DFT results

Within HSE06@PBE, a (11-20) film of In₂GaAs₃ (about 11 Å thick ({110} on the underlying cubic axes)) is found to have a valence band maximum below the vacuum level of 5.24 eV.
Neutral V_N (next to 2 Nb and 4 Zr) in ZrNbN₂ in Pmma (32-atom cell, from the pure elements) was studied in DFT (PBEsol), where its energy of formation equals 3.27 eV.
Zr₃Ti₂Si₃ in P6₃/mcm was studied in DFT (PBE), where its lattice constant a equals 7.805 Å and its cell length c equals 5.334 Å.
Within DFT (PBE), the (100) surface of TaMnSi4 in C2/m (3.9 Å film) is found to have a workfunction of 4.44 eV.
Neutral V_Si (site 1 of 2) in ordered Hf₀.₅Zr₀.₅SiO₄ in I4̄ (24-atom cell) was studied in DFT (PBE), where its mean outward relaxation of the nearest neighbours around the defect equals 0.211 Å and its largest displacement magnitude among host-lattice atoms equals 0.222 Å.
Within PET-OMat-S (machine-learned potential), an ordered GaP₀.₅As₀.₅(112̄0) slab in R3m (3.9 Å film) is found to have an E_surf of 0.49 J/m^2.
Within DFT (PBE), a sheet of TiCl₃ is found to have a lattice constant a of 6.078 Å and a height difference Δz between the highest and lowest atoms of 2.819 Å.
Within HSE06@PBE, neutral Sn_Ge (site 3 of 3) in ordered Sn₀.₂Si₀.₃Ge₀.₅ in Cm (30-atom cell) is found to have a calculated maximum gap around the Fermi energy of 0.778 eV and a calculated electronic gap between occupied and empty levels of 0.778 eV.
Within optB88-vdW, a sheet of ordered In₀.₅Ga₀.₅S in R3m (1 layer) (remark: doubtful) is found to have an E_vac − E_CBM of 4.83 eV.
Within HSE06 hybrid DFT, an InSb-I(110) slab (11.5 Å film) is found to have an E_vac − E_CBM of 3.71 eV. As measured, it has an electron affinity of 4.59 eV (single crystal, (110) face, photoelectric threshold minus gap).
Within WC, a Cu₂TlSe₂(100) slab in I4/mmm (7.6 Å film) (remark: doubtful: it includes the strain energy of another functional's geometry) is found to have an E_surf of 0.44 J/m^2.
The (110) surface of MnFeNi in Pmmm (6.0 Å film) was studied in DFT (PBEsol) (remark: doubtful), where its E_surf equals 2.55 J/m^2.
Within DFT (PBEsol), a Sr₂CuO₄(001) slab in I4/mmm (6.1 Å film) is found to have a workfunction of 3.81 eV.
Within DFT-LDA, a zinc blende SnC(110) slab (7.1 Å film, hydrogen-capped) is found to have a valence band maximum below the vacuum level of 4.74 eV.
Within DFT (PBEsol), the (11-20) surface of SnGe in R-3m (8.6 Å film, hydrogen-capped) is found to have a surface formation energy with respect to the bulk and H₂ molecules of 0.288 J/m^2.
CoCuSi₂ in Pmn2₁ was studied in PET-OMat-S (machine-learned potential) (remark: doubtful: it relaxed to a cell whose proportions differ from the given one's by over 8%), where its bulk modulus B equals 139 GPa.
an ordered ZnS₀.₅Se₀.₅(112̄0) slab in P3m1 (3.8 Å film) was studied in DFT-LDA, where its valence band maximum below the vacuum level equals 6.16 eV.
S_N (next to 6 Nb) in Nb₂WCN₂ in P3m1 (1 in 8) was studied in DFT (PBE) (remark: doubtful: it includes the strain energy of another functional's geometry), where its substitutional energy equals 1.92 eV.
Within PET-OMat-S+D3(BJ) (machine-learned potential), Cl_S (site 4 of 5) in ordered WS₁.₂₅Se₀.₇₅ in P3m1 (1 in 15) is found to have a substitutional energy of 0.81 eV.
A sheet of VSnSe₄ in C2/m (1 layer) was studied in DFT-LDA (remark: doubtful), where its workfunction equals 5.59 eV.
Neutral Ga_Li in LiGa in Fd3̄m (32-atom cell) was studied in DFT (PBEsol), where its D(E) averaged from about 0.4 eV below to about 0.4 eV above EF equals 0.206 states/eV per atom.
Within MACE-MPA-0 (machine-learned potential), Nb_Ti in ordered TiGa₀.₂₅Al₀.₇₅ in Pmmm (1 in 16) is found to have a substitutional energy of 0.15 eV.
Within DFT (PBE), a WC-type MoP(112̄0) slab (8.0 Å film) (remark: doubtful: it includes the strain energy of another functional's geometry) is found to have an E_surf of 2.48 J/m^2.
Within DFT (PBE), a rock salt SnSb(001) slab in Fm3̄m (15.5 Å film) is found to have a workfunction of 4.22 eV.
a Rb₂PdC₂(112̄0) slab in P3̄m1 (10.9 Å film) was studied in DFT (PBE), where its valence band maximum below the vacuum level equals 2.34 eV.
The (11-20) surface of wurtzite AlN in P63mc (4.7 Å film) was studied in HSE06@PBE, where its valence band maximum below the vacuum level equals 6.25 eV. When AlN (P63mc) is measured, the ionisation energy is 9.5 eV (air-exposed epitaxial film, unchanged after sputter and anneal, synchrotron ARUPS).
a LaB₆(110) slab in Pm3̄m (14.7 Å film) was studied in DFT (PBE), where its workfunction equals 4.92 eV. In the lab, it shows a work function of 2.5 eV (single crystal, (110) face).
Within DFT (PBEsol), ordered MgSn₀.₂₅Ge₀.₂₅Si₀.₅N₂ in P1 is found to have a bulk modulus B of 157 GPa.
Nb2Br5Cl3 in Cm was studied in PBE+D3(BJ) (remark: doubtful), where its ε(0) equals 7.8.
a WGeSi(110) slab in I4mm (11.6 Å film) was studied in DFT (PBE), where its workfunction equals 4.35 eV.
Ca₄PSbI₂ in C2/m was studied in PET-OMat-S (machine-learned potential), where its atomic volume equals 32.7 Å3/atom.
Neutral V_Nb (site 2 of 2) in ordered NbW₀.₅Mo₀.₅Se₄ in Pmm2 (24-atom cell, from the pure elements) was studied in PBE+D3(BJ), where its energy of formation equals 5.23 eV.